MACE-MPA-0 (machine-learned potential) run on trigonal HfN3NbTa (space group P3m1), neutral Ta vacancy (site 2 of 2), 48-atom cell, μi = μi(pure element) finished: defect formation energy = 1.7 eV
r²SCAN run on KSrSb (space group P63/mmc), (10-10) surface, 5.0 Å film finished: mean distance to the nearest neighbour = 3.337 Å, distance between the film's outermost nuclei = 3.583 Å, shortest distance between two atoms = 3.207 Å
HSE run on orthorhombic Pt2Ru5(010) surface (space group Immm), 7.6 Å thin film finished: work function = 5.1 eV
GGA-PBEsol run on monoclinic Al4As3N (space group C2) finished: lattice constant a = 7.620 Å, lattice constant b = 10.64 Å, lattice constant c = 3.764 Å
r²SCAN+D3(BJ) run on monoclinic Pt2S6Sn (space group C2/m) finished: volume = 20 Å³/atom
TM run on rhombohedral CSV2 (space group R-3m), Se-on-S substitution, site fraction 1/7 finished: density of states within about 0.4 eV of the Fermi level = 0.681 states/eV per atom
r²SCAN+D3(BJ) run on tetragonal InN6Sc2Y3 (space group P4mm), neutral Y vacancy (site 2 of 3), 48 atoms per supercell (remark: doubtful: the moment doesn't fit the electron count, so bands are partly filled on this k-mesh) finished: net spin moment of the cell = 2.482 μB, largest spin moment on one atom = 0.401 μB
GGA-PBEsol run on tetragonal Mo4V3 (space group I4/mmm) finished: volume = 14 Å³/atom